Calculations on a pair made of the hydrogen interstitial and the hydrogen interstitial in m-HfO<sub>2</sub> (net magnetization 1 μB (q = -1), 0 μB (q = -2), metastable geometry for q = -1) with DFT-HSE06 (remark: one charge is never the lowest (negative U); it has rearranged away from the named sites; the pair isn't bound at some charges; the carrier changes its orbital on the way; the host also self-traps holes; from an extrapolated curve; such barriers missed their lab check, and real ones can be far lower) yield a classical barrier for hole capture at charge state -2 (configuration-coordinate diagram) of 0.28 eV.